DFT results

interstitial H near the interface of orthorhombic HfO2(100) on amorphous SiO2 (1.5 Å into the amorphous SiO2 from interface 2, bonded to 1 O at charge +1, bonded to 1 Hf + 1 Si at charge -1) was studied in HISS (remark: one site in one model; its depth differs with its charge; the same calculation in HSE06 missed its lab check), where its Et − EV (+1/-1, o-HfO₂) equals 5.15 eV.